HSE06-D3(BJ)//r2SCAN+rVV10 predicts that the reaction O-[C3H9Si]* + Ir(acac)3 → O-Ir(acac)2* + [C3H9Si]acac (Ir(acac)3 = tris(acetylacetonato)iridium) at a full inhibitor layer of (dimethylamino)trimethylsilane (bound by SiMe3(NMe2) + H* → SiC3H9* + C2H7N; 2.8 per nm²) on amorphous SiO2 with 4.1 OH per nm² (1.45 nm² cell) (remark: not checked against measurements; from a constrained structure, not a true saddle; one patch of a glass that a learned potential made; the slab has a lower form) has an E_TS − E(separated reactants) of 4.42 eV.

HSE06-D3(BJ)//r2SCAN+rVV10 gives the reaction N-H* + Ru(tmm)(CO)3 → N-Ru(CO)3(tmm·H)* (Ru(tmm)(CO)3 = tricarbonyl(trimethylenemethane)ruthenium) at a full inhibitor layer of dichlorodimethylsilane (bound by SiMe2Cl2 + H* → SiC2H6Cl* + HCl; 2.6 per nm²), less one molecule per cell, on a-Si3N4 slab terminated by NH2 (4.3 nm⁻²) and NH (4.3 nm⁻²) (slab cell with a surface area of 1.16 nm²) (remark: not checked against measurements; from a constrained structure, not a true saddle; its edge-sharing tetrahedra may be unusually reactive; one patch of a glass that a learned potential made; the slab has a lower form; the true top may be higher) an E_TS − E(separated reactants) of 0.65 eV, an E_TS − E_IS, with the adsorbed state as initial state (IS) of 1.27 eV and a transition-state energy difference between the inhibited and uninhibited surfaces (inhibited − uninhibited, each at its best site) of 0.30 eV.

rev-vdW-DF2//r2SCAN+rVV10 gives the reaction SiH2(NEt2)2 → SiH(NEt2)2* + H* (SiH2(NEt2)2 = bis(diethylamino)silane) at a full inhibitor layer of aniline (bound by aniline → C6H6N* + ½ H2; 2.0 per nm²), less one molecule per cell, on W(110) (clean surface) (slab cell with a surface area of 1.48 nm²) (remark: not checked against measurements) an E_TS − E(separated reactants) of -3.46 eV, an E_TS − E_IS, with the adsorbed state as initial state (IS) of 0.14 eV, a transition-state energy difference between the inhibited and uninhibited surfaces (inhibited − uninhibited, each at its best site) of -0.06 eV and a ΔE_rxn (separated reactants → adsorbed products) of -3.62 eV.

HSE06-D3(BJ)//r2SCAN+rVV10 gives the reaction Zr(NMe2)4 → Zr(NMe2)3* + NMe2* (Zr(NMe2)4 = tetrakis(dimethylamido)zirconium) on a-Al2O3 slab with 7.2 surface OH per nm² (slab cell with a surface area of 1.11 nm²) (remark: r2SCAN+rVV10 missed its lab check on barriers; crowded by its periodic images; one patch of a glass that a learned potential made; other bonds change too; the saddle may be that of another motion; the slab has a lower form) an E_TS − E(separated reactants) of -1.10 eV.

optB88-vdW//r2SCAN+rVV10 predicts that the reaction MoOF4 → MoF4* + O* on Ru(0001) (clean surface) (slab cell with a surface area of 1.01 nm²) (remark: r2SCAN+rVV10 missed its lab check on barriers; a lower path may exist; a structure isn't fully relaxed; an unconfirmed saddle) has an E_TS − E(separated reactants) of -1.50 eV.

ωB97M-V//r2SCAN+rVV10 predicts that the reaction O-H* + HfCl4 → O-HfCl3* + HCl at a full inhibitor layer of pyrrole (bound by pyrrole + OH* → C4H4N* + H2O; 3.3 per nm²) on a-HfO2 slab with 6.7 surface OH per nm² (slab cell with a surface area of 1.19 nm²) (remark: not checked against measurements; from a constrained structure, not a true saddle; one patch of a glass that a learned potential made; the true top may be higher) has an E_TS − E(separated reactants) of -0.01 eV, an E_TS − E_IS, with the adsorbed state as initial state (IS) of 1.02 eV and a transition-state energy difference between the inhibited and uninhibited surfaces (inhibited − uninhibited, each at its best site) of 1.59 eV.